{"compound": "CoO (100) surface, no adsorbates", "system": "reaction Co* + WCl6(g) → [1 W in Co's place, with 4 Cl adsorbed]* + CoCl2(g) at a top Co atom (originally bonded to 5 O), 1.42 nm² slab cell", "method": "RPBE//r²SCAN+rVV10", "remark": "not checked against measurements", "reaction energy of the conversion [eV]": -3.09}
{"compound": "clean rutile GeO₂(110) surface", "system": "reaction Ge* + TiCl4(g) → [1 Ti in Ge's place]* + GeCl4(g) at a top Ge atom (originally bonded to 5 O), 1.43 nm² slab cell", "method": "r²SCAN+rVV10", "remark": "not checked against measurements; sensitive to the slab's thickness", "reaction energy of the conversion [eV]": -0.57}
{"compound": "bare α-Fe2O3(01-12)", "system": "reaction Fe* + BCl3(g) → [1 B in Fe's place]* + FeCl3(g) at a top Fe atom (originally bonded to 5 O), 1.35 nm² cell", "method": "RPBE//r²SCAN+rVV10", "remark": "not checked against measurements", "reaction energy of the conversion [eV]": -0.50}
{"compound": "clean (1̄11) facet of m-ZrO₂", "system": "reaction Zr* + 2 Al(C2H5)3(g) → [2 Al in Zr's place, with 2 C2H5 adsorbed]* + Zr(C2H5)4(g) at a top Zr atom (originally bonded to 6 O), 1.33 nm² slab cell", "method": "RPBE//r²SCAN+rVV10", "remark": "not checked against measurements; a state may be metastable", "reaction energy of the conversion [eV]": 0.91}
{"compound": "Al₂O₃(0001) (α phase, bare surface)", "system": "reaction Al* + GaCl3(g) → [1 Ga in Al's place]* + AlCl3(g) at a top Al atom (originally bonded to 3 O), 1.37 nm² slab cell", "method": "r²SCAN+rVV10", "remark": "not checked against measurements", "reaction energy of the conversion [eV]": 1.12}